According to MS-B86bl, Ti2WPt [Fm-3m] (on the lattice of Ti2WCu) has a D(E) averaged from about 0.2 eV below to about 0.2 eV above EF of 0.243 states/eV per atom.